DFT results

r²SCAN gives Ba2SrW2O9 (space group R-3m) (+2.25% shear strain between [1-100] and [0001]) a mean nearest-neighbour distance of 2.072 Å, a minimum first-shell distance around Ba of 2.772 Å and a longest Ba bond length in the first coordination shell of 3.053 Å.
r²SCAN predicts that Cu$_{3}$MoTi$_{4}$ (space group P4mm) has a calculated bandgap energy of 0.00 eV.
OFR2 predicts that CdSnZn2Te4 (space group C2/m) (+3% biaxial strain in the (010) plane) has an electronic DOS in a window of about ±0.2 eV centered on the Fermi energy of 0.171 states/eV per atom.
B1WC gives Zn$_{3}$MgSeTe$_{3}$ (space group Pmm2) a calculated bandgap energy of 2.18 eV.